Compound  Space group  Case  Method  Remark  Cell volume per atom [Å³/atom]
CsCrTe2  R3m  at 1 GPa  DFT (PBEsol)  -  30.3
TiLiAu  I4mm, tetragonal  -  DFT (r2SCAN)  not the ground state  15.7